{"formula": "1T-tantalum(IV) sulfide", "sg": "P-3m1, no. 164", "case": "2D form, 3L", "xc": "optB88-vdW", "cleavage energy [J/m²]": 0.6}
{"formula": "ordered GaAs0.25Sb0.75(010)", "sg": "Cm, no. 8", "case": "slab thickness = 8.5 Å", "xc": "PBEsol", "electron affinity [eV]": 4.0}